Formula  System  Theory  Remark  Result
HfSSe (Se-Hf-S from the top) on GaSe in the AbbA AcB stacking  stacking listed bottom to top, anions in uppercase, layers strained to a common in-plane lattice constant  optB86b-vdW  not checked against measurements; sensitive to the choice of valence shells  ΔE_stack w.r.t. AbbA BaC 59.52 meV per unit cell; interlayer spacing d (between the facing atomic planes) 3.658 Å
an antiparallel bilayer of CdCl2 on GaSe with its upper layer shifted 5/6 of the cell's long diagonal from AbbA AcB stacking  sites lettered from the bottom, anions in capitals, strained to a common lattice, AbbA BaC is at 1/3  r2SCAN+rVV10  not checked against measurements  ΔE_stack w.r.t. AbbA BaC 39.67 meV per unit cell; interlayer spacing d (between the facing atomic planes) 3.544 Å; potential step (top vacuum minus bottom vacuum) 29.2 mV
bilayer van der Waals heterostructure of MgBr₂ on GaSe in the antiparallel AbbA AcB configuration  stacking listed bottom to top, anions in uppercase, layers strained to a common in-plane lattice constant  optB86b-vdW  not checked against measurements; sensitive to the choice of valence shells  ΔE_stack w.r.t. AbbA BaC 58.11 meV per unit cell; interlayer spacing d (between the facing atomic planes) 3.851 Å